Simulation summary

trigonal MgHfAl (P-31m, #162) by r²SCAN -> total magnetic moment per atom 0.00 μB per atom
Y2Cu2O5 (P21/m) by r2SCAN+U -> total magnetic moment per atom 0.00 μB per atom
trigonal SrNb (P-3m1, #164) by r²SCAN -> total magnetic moment per atom 0.01 μB per atom
monoclinic Sr₂YAlO₅ (P2₁/c, #14) by r2SCAN+rVV10 -> total magnetic moment per atom 0.00 μB per atom
tetragonal ErFeC (P4₂/mmc, #131) by r²SCAN (remark: 4f moments left out) -> total magnetic moment per atom 0.00 μB per atom
monoclinic Nb₂MoTe₄ (Cm, #8) by r2SCAN+rVV10 (remark: the magnetic order is undecided) -> total magnetic moment per atom 0.02 μB per atom
NaTaWN4 (Pm) by r²SCAN -> total magnetic moment per atom 0.00 μB per atom
trigonal Fe₆InRh₅O₁₈ (P3, #143) by r2SCAN+U (remark: the magnetic order is undecided) -> total magnetic moment per atom 0.33 μB per atom
MnNb3S6 (P3m1) by r2SCAN+rVV10 -> total magnetic moment per atom 0.08 μB per atom
Mg3CdS4 (P-43m) by r²SCAN -> total magnetic moment per atom 0.00 μB per atom
Mg5SiP2 (R-3m) by r²SCAN -> total magnetic moment per atom 0.00 μB per atom
In2N (R3m) by r²SCAN -> total magnetic moment per atom 0.00 μB per atom
monoclinic ScTi₃O₆ (P2₁/m, #11) by r2SCAN+U -> total magnetic moment per atom 0.00 μB per atom
orthorhombic LiY₄Co₃C₄ (Fmmm, #69) by r²SCAN -> total magnetic moment per atom 0.00 μB per atom
NiCr3O6 (R-3) by r2SCAN+U -> total magnetic moment per atom 0.00 μB per atom
CrB (Cmcm) by r²SCAN -> total magnetic moment per atom 0.00 μB per atom